MgCdSe2 in Amm2, -0.5% biaxial strain in the (100) plane by HSE06 → onset of strong absorption (10 per μm) 3.711 eV, reflectance at 589 nm 15.79 %, refractive index at 589 nm 2.318, extinction coefficient at 589 nm 0.000, refractive index at 193 nm 2.481, extinction coefficient at 193 nm 1.492